Au2MgO4 [I41/a]; PBEsol+D3; harmonic average of the effective mass of holes over crystal directions 0.988 m_e
Ca2SrP2 [P-3m1]; r2SCAN; harmonic average of the effective mass of holes over crystal directions 0.780 m_e
ordered Cs1.5Na1.5As [R-3m]; r2SCAN (remark: doubtful); harmonic average of the effective mass of holes over crystal directions 1.747 m_e
Pb5Se4Te [R3m]; PBEsol; harmonic average of the effective mass of holes over crystal directions 0.500 m_e
AlIn2Sc2N5 [R-3m]; PBEsol; harmonic average of the effective mass of holes over crystal directions 0.638 m_e; modulus of rigidity (Hill average) 119.1 GPa; Young's modulus E in the Hill approximation 299.5 GPa; stiffness matrix element C11 387.8 GPa; stiffness matrix element C12 132.1 GPa
CuRb4KO2Se [P4/mmm]; vdW-DF3-opt1 (remark: doubtful); harmonic average of the effective mass of holes over crystal directions 2.389 m_e
HgMg5Se4Te2 [P3m1]; PBEsol; harmonic average of the effective mass of holes over crystal directions 0.339 m_e; modulus of rigidity (Hill average) 12.97 GPa; Young's modulus E in the Hill approximation 35.38 GPa; stiffness matrix element C11 62.30 GPa; stiffness matrix element C12 36.67 GPa
TiSi4C5 [P3m1]; GFN1-xTB (tight binding); harmonic average of the effective mass of holes over crystal directions 1.272 m_e
Zn6S3TeSe2 [C2]; PBEsol; harmonic average of the effective mass of holes over crystal directions 0.273 m_e; modulus of rigidity (Hill average) 30.21 GPa; Young's modulus E in the Hill approximation 78.91 GPa; frequency of the highest optical mode at Γ in the computed cell 301.5 cm-1; energy of mixing ΔE_mix (reference states: Zn2STe and Zn2SSe, both in space group P-4m2) 3.364 meV per atom; Poisson's ratio from the Hill-averaged bulk and shear moduli 0.306
Zn3Se2Te [P3m1]; r2SCAN-L; harmonic average of the effective mass of holes over crystal directions 0.312 m_e
HfSiGe2O8 [P2/m]; PBEsol; harmonic average of the effective mass of holes over crystal directions 1.680 m_e; modulus of rigidity (Hill average) 134.4 GPa; Young's modulus E in the Hill approximation 340.1 GPa; Poisson's ratio from the Hill-averaged bulk and shear moduli 0.265; speed of sound (longitudinal, polycrystalline) 7.860 km s⁻¹
Ba2O2Te [C2/m]; r2SCAN; harmonic average of the effective mass of holes over crystal directions 0.661 m_e
Al6P2As3Sb [Pmm2]; r2SCAN+rVV10; harmonic average of the effective mass of holes over crystal directions 0.317 m_e
K2HOCl [P21/m]; r2SCAN (remark: doubtful); harmonic average of the effective mass of holes over crystal directions 3.667 m_e
PbGe2Si3N8 [R-3m]; GLLB-SC; harmonic average of the effective mass of holes over crystal directions 1.042 m_e
GaInSe3 [Cc]; MGGAC; harmonic average of the effective mass of holes over crystal directions 0.528 m_e